When Al4SeS3H4 (P1, no. 1) is calculated with r2SCAN (remark: doubtful: it includes the strain energy of another functional's geometry), the energy of mixing from AlSeH and AlSH in the P1 structure is 3.740 meV/atom.